Calculated properties

crystal; symmetry; system; theory; remark; result
HgClI; No. 11; -; rev-vdW-DF2; -; bulk modulus B0 11 GPa
VNiSi; P63/mmc; -; rSCAN; doubtful: it includes the strain energy of another functional's geometry; ΔEf -0.50 eV atom⁻¹
BaPtTeS6; P-31m; -; r²SCAN; -; "DOS within ~0.4 eV of EF 0.626 states/eV per atom; energy per atom referenced to the P312 atomic arrangement 98.33 meV atom⁻¹"
FeCaSrGeO6; No. 216; -; CHGNet 0.3.0 (machine-learned potential); -; "isotropic aggregate VP 6.535 km s⁻¹; transverse elastic wave velocity in the polycrystal 3.224 km s⁻¹; Debye temperature from elastic constants 476.2 K"
barium iridium platinum oxide Ba2IrPtO6; No. 225; -; CHGNet 0.3.0 (machine-learned potential); -; "elastic stiffness coefficient c11 -69.03 GPa; elastic stiffness coefficient c12 152.6 GPa; elastic stiffness coefficient c44 28.85 GPa"
FeC6Ge2N6; No. 147; -; r²SCAN+rVV10; -; "average nearest-neighbor distance ⟨dNN⟩ 1.323 angstrom; smallest first-neighbour distance of iron 1.869 angstrom; longest Fe–neighbour distance in the first coordination sphere 1.869 angstrom"
barium iron tantalate; No. 123; ε_biax = -1.6% in the (001) plane; GAM; not the ground state; "DOS within ~0.2 eV of EF 0.186 states/eV per atom; spin polarization around the Fermi energy -71.52 %; maximum local spin moment 3.806 μ_B; strain energy 6.308 meV atom⁻¹; average in-plane stress (tensile positive) -4.472 GPa"
Ti2Mo8AlNi; P-1; at 3 GPa; HSE06; -; computed bandgap energy 0.00 eV
Mn6B2Si; No. 71; ε_biax = -0.8% in the (100) plane; r²SCAN; -; "longest Mn–neighbour distance in the first coordination sphere 2.677 angstrom; lattice strain perpendicular to the (100) planes 0.616 %"
Nb-In compound Nb15In; No. 221; under +1.5% shear between [001] and [110]; PBEsol; -; computed bandgap energy 0.00 eV
Nb4CN3; No. 65; -; r²SCAN; -; ΔEf -1.07 eV atom⁻¹
CaZrSO6; P312; -; PBEsol; -; electron effective mass m* 0.58 m0